According to r2SCAN+rVV10, Ti2CN (R-3m) has a work of adhesion to Zn(0001) by r2SCAN+rVV10 of 1.19 J/m², an energy of the interface with Zn(0001) by r2SCAN+rVV10 of 1.30 J/m² and a wetting ratio with Zn(0001) by r2SCAN+rVV10 of 1.00. According to DFT (r2SCAN), N in Al at 600 K has a free energy of segregation to grain boundaries of -0.357 eV, a segregation energy at the deepest site of -0.433 eV and a volume added per dissolved atom of 11.8 Å³. According to DFT (r2SCAN), Rh2PrSi2 (I4/mmm) has a bulk modulus of 144 GPa. According to r2SCAN+rVV10 with HSE06 band edges, hexagonal NaO(0001) deposited on cubic HfO2(111) has a valence offset (film less substrate) of 0.654 eV and a conduction offset (film less substrate) of -0.801 eV.